Simulation summary

When the Zn-vacancy pair (Zn_{Al}–Va_{O}) in α-Al₂O₃ [R3̄c] (charge +2, spin 1/2, about C1 symmetry, nucleus: O with 4 Al at 1.87 to 1.96 Å, 3.77 Å from the atom with the most spin) is calculated with PBEsol on HSE06 geometries, the isotropic ¹⁷O hyperfine coupling a is -2.88 MHz, the axial ¹⁷O hyperfine coupling b (A∥ = a + 2b) is -4.72 MHz, the quadrupole coupling eQVzz/h of ¹⁷O is 2.30 MHz and the net spin on the atom (in its Voronoi cell) is 0.029 electrons. We ran PBEsol on HSE06 geometries on the Sr-Cu pair (Sr_{Hf}–Cuᵢ) in baddeleyite-type HfO₂ (charge +2, spin 1/2, about C1 symmetry, nucleus: O with 2 Hf at 2.04 to 2.08 Å, 1 O at 2.09 Å and 1 Sr at 2.37 Å, with the most spin) and found that its isotropic ¹⁷O hyperfine coupling a is -33.4 MHz, its axial ¹⁷O hyperfine coupling b (A∥ = a + 2b) is -77.3 MHz, its quadrupole coupling eQVzz/h of ¹⁷O is -7.41 MHz and its net spin on the atom (in its Voronoi cell) is 0.486 electrons. When the La-Y pair (La_{Hf}–Y_{Zr}) in HfZrO₄ [Pc] (polar orthorhombic phase, Hf and Zr in alternate (001) planes, charge -1, spin 1/2, about C1 symmetry, nucleus: O with 1 Hf at 2.02 Å, 1 Zr at 2.15 Å, 1 O at 2.28 Å and 1 La at 2.53 Å, 2.28 Å from the atom with the most spin) is calculated with PBEsol on HSE06 geometries (remark: this charge is never the stable one; the defect's images may have set the spin's place), the isotropic ¹⁷O hyperfine coupling a is -28.5 MHz, the axial ¹⁷O hyperfine coupling b (A∥ = a + 2b) is -55.5 MHz, the quadrupole coupling eQVzz/h of ¹⁷O is -5.43 MHz and the net spin on the atom (in its Voronoi cell) is 0.361 electrons. We ran PBEsol on HSE06 geometries on Pd on Zr's site in monoclinic ZrO2 [P21/c] (charge +1, spin 1/2, about C1 symmetry, nucleus: O with 1 Pd at 1.97 Å and 3 Zr at 2.18 to 2.32 Å, 3.97 Å from the atom with the most spin) (remark: a lower, rearranged state exists) and found that its isotropic ¹⁷O hyperfine coupling a is 2.11 MHz, its axial ¹⁷O hyperfine coupling b (A∥ = a + 2b) is 3.74 MHz, its quadrupole coupling eQVzz/h of ¹⁷O is -6.03 MHz and its net spin on the atom (in its Voronoi cell) is 0.018 electrons. When the O-Sn pair (O_{C}–Sn_{C}) in cubic diamond (C) (charge -1, spin 1/2, about C1 symmetry, nucleus: O with 1 C at 1.30 Å and 1 Sn at 1.84 Å, part of the defect, 1.87 Å from the atom with the most spin) is calculated with DD-PBE0 on HSE06 geometries, the isotropic ¹⁷O hyperfine coupling a is -196 MHz, the axial ¹⁷O hyperfine coupling b (A∥ = a + 2b) is -11.1 MHz, the quadrupole coupling eQVzz/h of ¹⁷O is -9.30 MHz and the net spin on the atom (in its Voronoi cell) is 0.089 electrons. When the In-O pair (In_{Ga}–Oᵢ) in β-Ga₂O₃ (charge -1, spin 1/2, on the Ga site with 6 O at a mean 2.00 Å, about C1 symmetry, nucleus: O with 2 Ga at 1.85 to 1.86 Å and 1 In at 2.11 Å, 2.16 Å from the atom with the most spin) is calculated with r2SCAN on HSE06 geometries (remark: this charge is never the stable one; in a test radical the isotropic part was over 25% off the all-electron value), the isotropic ¹⁷O hyperfine coupling a is -47.9 MHz and the axial ¹⁷O hyperfine coupling b (A∥ = a + 2b) is -36.7 MHz. When Hf on Y's site next to a vacancy of O in cubic Y2O3 [Ia-3] (charge 0, spin 1/2, on the Y site with 6 O at a mean 2.28 Å, about C1 symmetry, nucleus: O with 4 Y at 2.24 to 2.31 Å, 4.46 Å from the atom with the most spin) is calculated with HSE06, the isotropic ¹⁷O hyperfine coupling a is -7.43 MHz, the axial ¹⁷O hyperfine coupling b (A∥ = a + 2b) is -1.83 MHz, the quadrupole coupling eQVzz/h of ¹⁷O is -0.77 MHz, the field-gradient asymmetry η is 0.63, the net spin on the atom (in its Voronoi cell) is 0.037 electrons and the net s spin on the atom (in its PAW sphere) is 0.001 electrons. We ran HSE06 on the vacancy-vacancy pair (Va_{O}–Va_{O}) in zircon-type ZrSiO₄ (charge -3, spin 1/2, about C1 symmetry, nucleus: O with 1 Si at 1.71 Å and 2 Zr at 2.12 to 2.20 Å, 3.9 Å from the atom with the most spin) and found that its isotropic ¹⁷O hyperfine coupling a is 6.72 MHz, its axial ¹⁷O hyperfine coupling b (A∥ = a + 2b) is -1.26 MHz, its quadrupole coupling eQVzz/h of ¹⁷O is -3.17 MHz, its field-gradient asymmetry η is 0.44, its net spin on the atom (in its Voronoi cell) is -0.004 electrons and its net s spin on the atom (in its PAW sphere) is -0.001 electrons. When the Ge-Ge pair (Ge_{La}–Ge_{La}) in hexagonal La₂O₃ (charge -1, spin 1/2, about C1 symmetry, nucleus: O with 1 Ge at 1.82 Å and 3 La at 2.51 to 2.74 Å, 1.82 Å from the atom with the most spin) is calculated with DD-PBE0 on HSE06 geometries (remark: this charge is never the stable one), the isotropic ¹⁷O hyperfine coupling a is -51.1 MHz, the axial ¹⁷O hyperfine coupling b (A∥ = a + 2b) is -18.1 MHz, the quadrupole coupling eQVzz/h of ¹⁷O is -5.33 MHz and the net spin on the atom (in its Voronoi cell) is 0.108 electrons. When the C-Li pair (C_{O}–Liᵢ) in α-quartz SiO₂ [P3₂21] (charge 0, spin 1/2, about C1 symmetry, nucleus: O with 2 Si at 1.61 to 1.62 Å, 2.8 Å from the atom with the most spin) is calculated with HSE06, the isotropic ¹⁷O hyperfine coupling a is -3.60 MHz, the axial ¹⁷O hyperfine coupling b (A∥ = a + 2b) is -4.89 MHz, the quadrupole coupling eQVzz/h of ¹⁷O is -5.23 MHz, the field-gradient asymmetry η is 0.31, the net spin on the atom (in its Voronoi cell) is 0.027 electrons and the net s spin on the atom (in its PAW sphere) is 0.001 electrons. We ran DD-PBE0 on HSE06 geometries on the Al-vacancy pair (Al_{Mg}–Va_{Mg}) in MgO (charge 0, spin 1/2, about Cs symmetry, nucleus: O with 5 Mg at 2.14 to 2.22 Å, with the most spin) (remark: HSE06, which gave the structure, may spread the hole too far; its structure isn't quite that of the measured centre) and found that its isotropic ¹⁷O hyperfine coupling a is -53.4 MHz, its axial ¹⁷O hyperfine coupling b (A∥ = a + 2b) is -125 MHz, its quadrupole coupling eQVzz/h of ¹⁷O is -15.9 MHz and its net spin on the atom (in its Voronoi cell) is 0.849 electrons. We ran PBEsol on HSE06 geometries on the Hf-H pair (Hf_{Ge}–Hᵢ) in hexagonal GeO₂ (charge 0, spin 1/2, about C1 symmetry, nucleus: O with 2 Ge at 1.73 to 1.76 Å, 1.76 Å from the atom with the most spin) (remark: this charge is never the stable one) and found that its isotropic ¹⁷O hyperfine coupling a is -33.7 MHz, its axial ¹⁷O hyperfine coupling b (A∥ = a + 2b) is -8.98 MHz, its quadrupole coupling eQVzz/h of ¹⁷O is -7.24 MHz and its net spin on the atom (in its Voronoi cell) is 0.056 electrons. When Ni on Sn's site in rutile SnO2 [P42/mnm] (charge -1, spin 3/2, about D2h symmetry, nucleus: O with 1 Ni at 2.03 Å and 2 Sn at 2.03 to 2.04 Å, 2.03 Å from the atom with the most spin, mean of 4 alike) is calculated with r2SCAN on HSE06 geometries (remark: the ground state is unsure; in a test radical the isotropic part was over 25% off the all-electron value), the isotropic ¹⁷O hyperfine coupling a is -22.2 MHz and the axial ¹⁷O hyperfine coupling b (A∥ = a + 2b) is -5.21 MHz. When F on O's site next to Si on Hf's site in HfSiO4 [I41/amd] (charge 0, spin 1/2, about C1 symmetry, nucleus: O with 2 Si at 1.67 to 1.75 Å and 1 Hf at 2.25 Å, 1.75 Å from the atom with the most spin) is calculated with PBEsol on HSE06 geometries, the isotropic ¹⁷O hyperfine coupling a is -18.3 MHz, the axial ¹⁷O hyperfine coupling b (A∥ = a + 2b) is -5.90 MHz, the quadrupole coupling eQVzz/h of ¹⁷O is 4.18 MHz and the net spin on the atom (in its Voronoi cell) is 0.034 electrons. We ran DD-PBE0 on HSE06 geometries on Os incorporated on the Ti sublattice in rutile TiO₂ [P4₂/mnm] (charge 0, spin 1, about D2h symmetry, nucleus: O with 3 Ti at 1.90 to 1.99 Å, 5.39 Å from the atom with the most spin, mean of 4 alike) and found that its isotropic ¹⁷O hyperfine coupling a is -0.30 MHz, its axial ¹⁷O hyperfine coupling b (A∥ = a + 2b) is -0.26 MHz and its net spin on the atom (in its Voronoi cell) is 0.003 electrons. We ran r2SCAN on HSE06 geometries on Ag incorporated on the Ti sublattice in tetragonal SrTiO₃ (charge 0, spin 1/2, about C1 symmetry, nucleus: O with 1 Ti at 1.96 Å, 1 Ag at 1.99 Å and 3 Sr at 2.62 to 2.82 Å, 1.99 Å from the atom with the most spin) (remark: this charge is never the stable one; some of the distortion may be the host's own; in a test radical the isotropic part was over 25% off the all-electron value) and found that its isotropic ¹⁷O hyperfine coupling a is -17.2 MHz and its axial ¹⁷O hyperfine coupling b (A∥ = a + 2b) is -5.95 MHz.